{"compound": "MgAlNO", "space_group": "Pca2_1, orthorhombic", "method": "PBEsol", "formation energy from the elements [eV per atom]": -2.04}
{"compound": "Ca2WO5 (001) surface", "space_group": "C2, monoclinic", "system": "21.5-Å-thick slab", "method": "BEEF-vdW", "valence band maximum below the vacuum level [eV]": 5.63}
{"compound": "LaCuO3", "space_group": "R-3c", "system": "Ca substituting for La, 1 in 8", "method": "r2SCAN", "lattice constant a [Å]": 5.461, "length of lattice vector c [Å]": 13.15, "average bond length at the dopant site (9 nearest neighbors) [Å]": 2.649, "relative change in mean atomic volume [%]": -1.059}
{"compound": "Pt2Si3", "space_group": "P63/mmc", "method": "PBEsol", "electronic density of states near the Fermi level (within about 0.2 eV) [states/eV per atom]": 0.290}